ordered W<sub>0.5</sub>Mo<sub>0.5</sub>O<sub>3</sub> in P4/n; RPBE (remark: doubtful); electron band mass 0.25 m0
ordered Hf<sub>0.5</sub>Ti<sub>0.5</sub>O<sub>2</sub> in C2/m; LAK (remark: doubtful); electron band mass 3.43 m0
BaSrNBr in R3m; PBE; electron band mass 0.58 m0
ordered Ge<sub>0.25</sub>Si<sub>0.75</sub>O<sub>2</sub> in C2, ε<sub>biax</sub> = -1% in the (001) plane; PBEsol; electron band mass 0.60 m0
Li<sub>2</sub>W<sub>2</sub>O<sub>7</sub> in P-1, ε<sub>biax</sub> = -1% in the (001) plane; GLLB-SC (remark: doubtful); electron band mass 3.90 m0
Mg2Cd3S4Se in Imm2; rev-vdW-DF2; electron band mass 0.29 m0
ordered In<sub>0.5</sub>Ga<sub>0.5</sub>AlS<sub>3</sub> in Cm; PBEsol (remark: doubtful); electron band mass 0.18 m0
ordered Sc<sub>0.25</sub>Ga<sub>0.25</sub>Al<sub>0.5</sub>N in P-42m; PBE; electron band mass 0.31 m0
SiO2 in P6222, +1.5% uniaxial strain along [1-100]; PBE+D3(BJ); electron band mass 0.53 m0; vs observed: SiO2 (amorphous): electron mass 0.5 m_e (film, tunnelling effective mass, thermally grown thin oxide, Fowler-Nordheim tunnelling)
LiCuCl2 in R-3m, at 12 GPa; r²SCAN; electron band mass 0.77 m0
NaBaZrBiO<sub>6</sub> in F-43m; PBE; electron band mass 0.34 m0
Al2GaBAs4 in P-42m, +1.2% biaxial strain in the (001) plane; PBEsol; electron band mass 0.22 m0
LaLuAl<sub>2</sub>O<sub>6</sub> in Imm2; PBE; electron band mass 0.96 m0
YH<sub>2</sub>F in P4/mmm; PBE; electron band mass 0.80 m0
3C-SiC in F-43m, -1% [001] uniaxial strain; vdW-DF-cx (remark: doubtful: the result may have an error that comes from the set-up or the analysis); electron band mass 0.30 m0; vs observed: unstrained SiC (zincblende, F-43m): electron mass 0.31 m_e
Ba<sub>2</sub>ZrPbO<sub>6</sub> in Fm-3m, ε<sub>biax</sub> = +0.75% in the (111) plane; PBEsol; electron band mass 0.37 m0